First-principles data

rock-salt columbium carbide (space group #225), (001) slab, 13.4-Å-thick slab / LDA (remark: doubtful: it includes the strain energy of another functional's geometry) / E_surf 1.80 J m⁻² [experiment: NbC (Fm-3m): mean surface energy 2.35 J/m²]
monoclinic Ge3Sn2SiN8 (space group #5) / PBEsol / volume per atom 12.1 Å³ per atom
tetragonal InCd (space group #129), (110) slab, 6.7-Å-thick slab / PBE+D3 (remark: doubtful: it includes the strain energy of another functional's geometry) / E_surf 0.59 J m⁻²
Co2NiSi6 (space group P-3m1), Fe substituting for Co, 25% Fe / revPBE / DOS near E_F (about ±0.4 eV) 0.321 states/eV per atom
tetragonal NiCoHfSi2 (space group #119), (100) slab, 5.6-Å-thick slab / PBE / average nearest-neighbor distance 2.336 angstrom / geometric slab thickness excluding atomic radii 4.183 angstrom / shortest interatomic distance 2.192 angstrom
rhombohedral CuCoSi4 (space group #166), (11-20) slab, 7.7-Å-thick slab / PBEsol / workfunction 4.64 eV
zinc-blende hafnium(IV) carbide (space group #216), (110) slab, 3.6-Å-thick slab / PBEsol / ionisation energy 3.82 eV
cubic KCsSiF6 (space group #216), (110) slab, 12.1-Å-thick slab / LDA / E_vac − E_CBM 1.22 eV